Computed values

| crystal | symmetry | system | method | remark | result |
|---|---|---|---|---|---|
| Al2NP | Pmn21 | -1% biaxial strain in the (001) plane | DFT (r2SCAN) | - | strain energy 3.039 meV per atom; ⟨σ∥⟩ (tension positive) -3.300 GPa |
| ScGa2Al2N5 | R3m | +1% biaxial strain in the (0001) plane | PET-OMat-S (machine-learned potential) | - | strain energy 2.729 meV per atom; ⟨σ∥⟩ (tension positive) 3.642 GPa |
| GeSiC₂ | R3m, #160 | +1.2% shear strain between [1-100] and [0001] | GFN1-xTB (tight binding) | - | strain energy 0.477 meV per atom; tangential stress 1.039 GPa |
| Sr₂Au₃Ge | R3̄m, #166 | +1.5% biaxial strain in the (0001) plane | DFT (r2SCAN) | doubtful | strain energy 3.788 meV per atom |
| In2O3 | Pbcn | +4.5% biaxial strain in the (001) plane | DFT-PBEsol | - | strain energy 40.74 meV per atom; ⟨σ∥⟩ (tension positive) 11.10 GPa |
| Cd₃ZnS₃Te | P3m1, #156 | +3% biaxial strain in the (0001) plane, other dimensions held | DFT-PBEsol | - | strain energy 16.02 meV per atom; ⟨σ∥⟩ (tension positive) 3.156 GPa |
| LiScPb2O6 | R3 | +0.8% uniaxial strain along [11-20] | r2SCAN+rVV10 | - | strain energy 0.377 meV per atom; σ_uniaxial (tensile > 0) 1.219 GPa |
| KRb₃Pt₂H₄ | P4̄m2, #115 | -1.6% uniaxial strain along [100] | WC | - | strain energy 0.629 meV per atom; σ_uniaxial (tensile > 0) -0.499 GPa |